ordered Mg0.5Hg0.5SnP2 (space group I-4, #82); r2SCAN meta-GGA; electron effective mass: 0.09 m₀
ZrCo2P2 (space group P-3m1), +3% uniaxial strain along [11-20], other dimensions held; MACE-MPA-0 (machine-learned potential) (remark: without LO-TO splitting); top zone-centre optical mode: 359 cm-1
CaSb2SnO6 (space group R3, #146); r2SCAN meta-GGA; lowest q = 0 optical phonon frequency ν_opt (minus sign if imaginary): 44.77 cm-1; mean clamped-ion dielectric constant: 3.768; long-wavelength index of refraction (isotropic average): 1.941; refractive index difference ne − no: -0.058
Ba2CuO2F (space group R-3m, #166), +1% isotropic strain within the (0001) plane; DFT (PBEsol) (remark: without LO-TO splitting); top zone-centre optical mode: 641 cm-1